DFT results

WC gives the (100) face of tetragonal Y2Zn2Al in P4/mbm (13.8 Å slab) (remark: doubtful: it includes the strain energy of another functional's geometry) a surface energy of 1.5 J/m².

PBEsol gives monoclinic Cs2Pb2STe2 in C2/m a bulk modulus of 13 GPa.

PET-OMat-S (machine-learned potential) predicts that monoclinic La3Co2Ni4 in C2/m has a shear modulus (Hill average) of 30.01 GPa, a Young's modulus (Hill average) of 80.60 GPa, a Poisson's ratio (Hill average) of 0.343, a longitudinal speed of sound in a polycrystal of 4.101 km/s, a transverse speed of sound in a polycrystal of 2.005 km/s and an elastic Debye temperature of 251.2 K.

r2SCAN predicts that indium incorporated on the silicon sublattice (InSi) in hexagonal Bi2Si3O9 in P6_3/m (sublattice concentration 1/6) has a lattice constant c of 9.782 Å, a mean distance from the doped site to its 4 nearest neighbours of 2.030 Å and a change in volume per atom of 3.199 %.